DFT results

| formula | space group | theory | ω_LO,max [cm-1] |
|---|---|---|---|
| In(SeO3)F | P21/m, no. 11 | r²SCAN | 879 |
| Sr3CaSb2S | Immm | r²SCAN and r²SCAN+rVV10 | 407 |
| RbYbBr3 | Pnma, no. 62 | r²SCAN and r²SCAN+rVV10 | 177 |
| ScSbS3 | P21/m, no. 11 | r²SCAN and r²SCAN+rVV10 | 357 |
| Ca2In2S5 | P-3m1, no. 164 | r²SCAN and r²SCAN+rVV10 | 421 |
| Sr2P7Br | P213 | r²SCAN | 468 |
| YAuTe2 | Cm, no. 8 | r²SCAN and r²SCAN+rVV10 | 189 |
| AgGaSnSe4 | I-4 | r²SCAN and r²SCAN+rVV10 | 261 |
| Rb2HgO2 | I4/mmm, no. 139 | r²SCAN | 689 |
| LiNO3 (lithium nitrate) | R-3c, no. 167 | r²SCAN | 1501 |
| ZnMnGa4S8 | C2 | r²SCAN and HSE06 | 393 |
| Rb2CuTaS4 | Fddd | r²SCAN and r²SCAN+rVV10 | 435 |